At the r²SCAN level, F6MgZn2 in P-31m (absolute temperature 600 K) shows a frequency at 50% cumulative lattice thermal conductivity for 100 nm grains of 84 cm⁻¹ and a frequency at 90% cumulative lattice thermal conductivity for 100 nm grains of 289 cm⁻¹.

According to r2SCAN+rVV10, Cs2Pt3Se4 in Fmmm (absolute temperature 300 K) has a frequency at 50% cumulative lattice thermal conductivity for 100 nm grains of 41 cm⁻¹ and a frequency at 90% cumulative lattice thermal conductivity for 100 nm grains of 92 cm⁻¹.

According to r2SCAN+rVV10, Ga4GeSb2Se in I-42m (at 300 K) has a frequency at 50% cumulative lattice thermal conductivity for 100 nm grains of 56 cm⁻¹ and a frequency at 90% cumulative lattice thermal conductivity for 100 nm grains of 119 cm⁻¹.

According to r2SCAN+rVV10, Cl9Rb3Sc2 in R-3c (absolute temperature 300 K) has a frequency at 50% cumulative lattice thermal conductivity for 100 nm grains of 35 cm⁻¹ and a frequency at 90% cumulative lattice thermal conductivity for 100 nm grains of 317 cm⁻¹.

According to r²SCAN, Al2CaMg2N4 in Cm (absolute temperature 600 K) has a frequency at 50% cumulative lattice thermal conductivity for 100 nm grains of 141 cm⁻¹ and a frequency at 90% cumulative lattice thermal conductivity for 100 nm grains of 435 cm⁻¹.

According to r²SCAN, O14Sr5V3 in P6_3/m (absolute temperature 300 K) has a frequency at 50% cumulative lattice thermal conductivity for 100 nm grains of 56 cm⁻¹ and a frequency at 90% cumulative lattice thermal conductivity for 100 nm grains of 249 cm⁻¹.

At the r2SCAN+rVV10 level, BeTe2Zn in I-42d (absolute temperature 600 K) shows a frequency at 50% cumulative lattice thermal conductivity for 100 nm grains of 55 cm⁻¹ and a frequency at 90% cumulative lattice thermal conductivity for 100 nm grains of 115 cm⁻¹.

According to r2SCAN+rVV10, Sr2CaBi2 in P-3m1 (at 300 K) has a frequency at 50% cumulative lattice thermal conductivity for 100 nm grains of 38 cm⁻¹ and a frequency at 90% cumulative lattice thermal conductivity for 100 nm grains of 126 cm⁻¹.

At the r²SCAN level, F5NSr4 in Immm (absolute temperature 300 K) shows a frequency at 50% cumulative lattice thermal conductivity for 100 nm grains of 75 cm⁻¹ and a frequency at 90% cumulative lattice thermal conductivity for 100 nm grains of 199 cm⁻¹.

According to r2SCAN+U, ordered inverse spinel Mn2O4Ti (absolute temperature 600 K) has a frequency at 50% cumulative lattice thermal conductivity for 100 nm grains of 61 cm⁻¹ and a frequency at 90% cumulative lattice thermal conductivity for 100 nm grains of 143 cm⁻¹.

According to r²SCAN, BaGe7P12 in R-3 (at 300 K) has a frequency at 50% cumulative lattice thermal conductivity for 100 nm grains of 68 cm⁻¹ and a frequency at 90% cumulative lattice thermal conductivity for 100 nm grains of 154 cm⁻¹.

At the r²SCAN level, Li2CdSiO4 in Pmn21 (at 600 K) shows a frequency at 50% cumulative lattice thermal conductivity for 100 nm grains of 64 cm⁻¹ and a frequency at 90% cumulative lattice thermal conductivity for 100 nm grains of 235 cm⁻¹.